Computed values

[r2SCAN meta-GGA] rhombohedral ordered PtCd₃.₅Zn₀.₅ in R3̄m: net spin moment = 0.00 μB per atom
[DFT (PBE)] rhombohedral NbN in R3̄m: net spin moment = 0.00 μB per atom
[r2SCAN meta-GGA] hexagonal Sc₅Ge₃ in P6₃/mcm: net spin moment = 0.00 μB per atom
[r2SCAN+U] orthorhombic CaCrF₄ in Fddd: net spin moment = 0.67 μB per atom
[HSE06 hybrid DFT] orthorhombic Tl₂Ag₂SnTe₄ in Fmm2: net spin moment = 0.00 μB per atom
[r2SCAN meta-GGA] tetragonal Cu₂FeTiS₄ in P4̄2m: net spin moment = 0.00 μB per atom
[HSE06 hybrid DFT] monoclinic NaInF₄ in P2/c: net spin moment = 0.00 μB per atom
[r2SCAN+rVV10] tetragonal BaPtSn₃ in I4mm: net spin moment = 0.00 μB per atom